With r2SCAN+rVV10, we obtain for trigonal lithium hexafluorozirconate (remark: the highest polar mode's) a TO phonon frequency at Γ of 499 cm^-1. Calculations on bismuth telluroiodide (P3m1) with B3LYP (remark: it relaxed far from the starting structure; the highest polar mode's) yield a TO phonon frequency at Γ of 145 cm^-1. With AM05, we obtain for CdO (Fm-3m) a TO phonon frequency at Γ of 246 cm^-1. In the lab, it shows a zone-centre TO phonon of 32.5 meV, or 262 cm⁻¹. Calculations on ilmenite-type cobalt titanate with PBE0 (remark: the highest polar mode's) yield a TO phonon frequency at Γ of 701 cm^-1. Calculations on silver tungstate (Pnn2) with revPBE (remark: the highest polar mode's) yield a TO phonon frequency at Γ of 847 cm^-1. Calculations on inverse spinel NiFe2O4 (Imma) with r2SCAN+U (remark: the highest polar mode's) yield a TO phonon frequency at Γ of 680 cm^-1. With B3LYP, we obtain for rock-salt LiBr (Fm-3m) a TO phonon frequency at Γ of 91.5 cm^-1. Measurements on it find a zone-centre TO phonon of 170.9 cm⁻¹ (300 K). Calculations on wurtzite beryllium oxide with PBE (remark: the highest polar mode's) yield a TO phonon frequency at Γ of 705 cm^-1. In the lab, BeO (P63mc) shows a zone-centre TO phonon of 702 cm⁻¹ (infrared Lorentz oscillator parameter). With HSEsol, we obtain for potassium lead chloride (P21/c) (remark: it relaxed far from the starting structure; the highest polar mode's) a TO phonon frequency at Γ of 218 cm^-1. With HSEsol, we obtain for chalcopyrite silver gallium sulfide (remark: the highest polar mode's) a TO phonon frequency at Γ of 372 cm^-1. Calculations on Li3NiCoMnO6 (C2) with r2SCAN+rVV10 (remark: the highest polar mode's) yield a TO phonon frequency at Γ of 614 cm^-1. With LDA, we obtain for cubic thallium iodide a TO phonon frequency at Γ of 36.7 cm^-1. Experimentally, it has a zone-centre TO phonon of 53 cm⁻¹ (CsCl type, infrared absorption). With revTPSS, we obtain for B1 strontium sulfide a TO phonon frequency at Γ of 183 cm^-1. Measurements on it find a zone-centre TO phonon of 194 cm⁻¹ (NaCl type). Calculations on tantalum(V) nitride (Cmcm) with HSE06+D3 (remark: the highest polar mode's) yield a TO phonon frequency at Γ of 893 cm^-1. With r2SCAN-L, we obtain for NaCl-type sodium iodide a TO phonon frequency at Γ of 115 cm^-1. Experimentally, it has a zone-centre TO phonon of 117 cm⁻¹ (infrared reflectivity oscillator fit). Calculations on K2SO4 (Pnma) with r2SCAN+D4 (remark: the highest polar mode's) yield a TO phonon frequency at Γ of 1168 cm^-1. With BLYP, we obtain for gallium arsenide a TO phonon frequency at Γ of 235 cm^-1. When GaAs (F-43m) is measured, the zone-centre TO phonon is 268 cm⁻¹ (single crystal, approximate, infrared absorption). Calculations on cubic strontium fluoride (Fm-3m) with r2SCAN0 yield a TO phonon frequency at Γ of 226 cm^-1. As measured, it has a zone-centre TO phonon of 217 cm⁻¹ (fluorite, infrared-active F1u mode). Calculations on Ruddlesden-Popper Sr2TiO4 (I4/mmm) with B3LYP (remark: the highest polar mode's) yield a TO phonon frequency at Γ of 526 cm^-1. With r2SCAN+rVV10, we obtain for potassium triniobate (Cmcm) (remark: the highest polar mode's) a TO phonon frequency at Γ of 997 cm^-1. With HSEsol, we obtain for indium phosphide a TO phonon frequency at Γ of 308 cm^-1. Experimentally, it has a zone-centre TO phonon of 9.11 THz (cubic). With r2SCAN+U, we obtain for MnWO4 (P2/c) (remark: the highest polar mode's) a TO phonon frequency at Γ of 850 cm^-1. With HSE06, we obtain for orthorhombic palladium diselenide (Pbca) (remark: the highest polar mode's) a TO phonon frequency at Γ of 266 cm^-1. With r2SCAN+D3, we obtain for cubic perovskite barium zirconate (remark: the highest polar mode's) a TO phonon frequency at Γ of 505 cm^-1.